Calculated properties

Within rVV10, C26H8F4N4S2 (P2_1/c, monoclinic) (at 1 GPa) (remark: doubtful: the cell isn't fully relaxed) is found to have a directionally averaged hole effective mass (harmonic mean) of 2.547 mₑ.

Ga2BeTe4 (I-4, tetragonal) ((001) biaxial strain, ε_∥ = +2%, ε_⊥ = 0) was studied in PBEsol+D3(BJ), where its directionally averaged hole effective mass (harmonic mean) equals 0.238 mₑ.

Within LDA, CN (Pnnm) (at 8 GPa) is found to have a directionally averaged hole effective mass (harmonic mean) of 0.688 mₑ.

Within r²SCAN+D3(BJ), TiO2 (I4_1/a, tetragonal) (in the unit cell of NbO2) is found to have a directionally averaged hole effective mass (harmonic mean) of 2.069 mₑ. In experiments on unstrained TiO2 (anatase, I41/amd), the hole mass is 0.8 m_e (298 K).

Cu3BrI2 (Imm2) was studied in PBEsol, where its directionally averaged hole effective mass (harmonic mean) equals 0.424 mₑ, its Hill shear modulus equals 15.28 GPa, its E_VRH equals 41.62 GPa, its Poisson's ratio (Voigt–Reuss–Hill average) equals 0.362 and its polycrystalline longitudinal elastic wave velocity v_l equals 3.469 km s⁻¹.

Rb2KAg3Bi2 (R-3m) was studied in SOGGA, where its directionally averaged hole effective mass (harmonic mean) equals 0.696 mₑ.

Lu8O8H7F (R3m, rhombohedral) (at 5 GPa) was studied in r²SCAN+SOC, where its directionally averaged hole effective mass (harmonic mean) equals 1.264 mₑ.

Mg4Cd2S3Se3 (P3m1, trigonal) was studied in r²SCAN, where its directionally averaged hole effective mass (harmonic mean) equals 0.497 mₑ, its Hill shear modulus equals 18.20 GPa, its E_VRH equals 49.17 GPa, its elastic constant C11 equals 80.95 GPa and its elastic constant C12 equals 45.85 GPa.

Within HSEsol, CSe2 (P4_2/mnm, tetragonal) (shear strain of +0.75% between the [110] and [001] directions) (remark: doubtful) is found to have a directionally averaged hole effective mass (harmonic mean) of 0.912 mₑ.

Kr (P63/mmc) (+2% uniaxial strain along [1-100]) was studied in TASK (remark: doubtful), where its directionally averaged hole effective mass (harmonic mean) equals 4.018 mₑ.

PbHg3S2Se2 (Cmm2, orthorhombic) was studied in MS2, where its directionally averaged hole effective mass (harmonic mean) equals 1.140 mₑ and its optical transition energy (median) equals 3.434 eV.

Within PBEsol, Ti4Bi2NaCsO12 (Amm2, orthorhombic) (-1% biaxial strain parallel to (001)) (remark: doubtful) is found to have a directionally averaged hole effective mass (harmonic mean) of 1.472 mₑ.

Within PBEsol, AlInSbAs (Pmm2, orthorhombic) is found to have a directionally averaged hole effective mass (harmonic mean) of 0.073 mₑ.

Within TM, CaC4O4 (I4_1/amd, tetragonal) ([100] axis strained uniaxially by +1.6%) (remark: doubtful) is found to have a directionally averaged hole effective mass (harmonic mean) of 3.182 mₑ.

Within PBEsol, YCaNa3Te4 (P-43m, cubic) is found to have a directionally averaged hole effective mass (harmonic mean) of 0.879 mₑ, a Hill shear modulus of 6.00 GPa, an E_VRH of 16.79 GPa, an elastic constant C11 of 36.48 GPa and an elastic constant C12 of 23.40 GPa.

Within PBEsol, ScHgCuTe3 (Cm, monoclinic) (remark: doubtful) is found to have a directionally averaged hole effective mass (harmonic mean) of 0.347 mₑ.